A-type lanthanum sesquioxide, La-site Ni, charge -2, spin 1/2, about C1 symmetry, nucleus: La with 7 O at 2.37 to 2.74 Å and 1 Ni at 3.00 Å, 3.0 Å from the atom with the most spin / PBEsol on HSE06 geometries (remark: hardly checked against measurements for such a metal; the isotropic part lacks core polarization) / ¹³⁹La isotropic hyperfine coupling constant: -5.07 MHz / b(¹³⁹La) (A∥ = a_iso + 2b): -0.56 MHz